Ca2AgMnCl8 (P2/m) by r2SCAN+U+rVV10 => V/N 24.9 Å³ per atom
NaPbAs (P6_3mc) by r2SCAN+rVV10 => V/N 27.9 Å³ per atom
La3Ni (Pnma) by DFT (r2SCAN) => V/N 29.6 Å³ per atom
MgAgAuAl (F-43m) by DFT (r2SCAN) => V/N 16.6 Å³ per atom